| formula | system | functional | remark | quadrupole coupling C_Q of ¹⁷O [MHz] |
|---|---|---|---|---|
| amorphous InGaZnO_x (In/Ga/Zn molar ratio 1/2/1) | O atom (bonded to 2 Ga and 1 Zn; to 3 Ga without the defect; 2.78 Å from the defect) at an O vacancy (charge +2; the missing O was bonded to 2 Ga and 1 Zn; nearest metals Zn at 2.1 Å, Ga at 2.7 Å, Ga at 2.9 Å, Ga at 3.3 Å and Ga at 3.3 Å) | HSE06 on r2SCAN geometries | such values missed their lab check; a learned potential made the glass; includes a lasting rearrangement of the glass | 4.18 |